Calculated properties

Calculations on the gas-phase reaction ScCp2(NH2) → ScCp2 + NH2 with PBE0-D3(BJ) yield an initial-state Sc-N bond length for the ligand that is lost of 2.002 Å, a total Wiberg-Mayer bond order to the leaving ligand of 0.98, a k_rel (relaxed force constant) of the bond undergoing dissociation of 258 N/m, a total Bader charge of the departing ligand in the reactant complex of -0.64 e and a De to unrelaxed fragments of 412 kJ mol⁻¹.